Simulation summary

## gaseous Cr(CO)4(NH3)⁺, quartet, cation of: amminetetracarbonylchromium
ωB97X-D3(BJ) results
remark: a ground state's spin is unsure
centre-to-ligand Cr–C distance: 2.026 Å
chromium–nitrogen distance: 2.213 Å
smallest angle between two Cr–C bonds at the same Cr atom: 88 deg
max. bond angle C-Cr-C: 161 deg
minimum bond angle θ(C–Cr–N): 99 deg
θ_max(C–Cr–N): 100 deg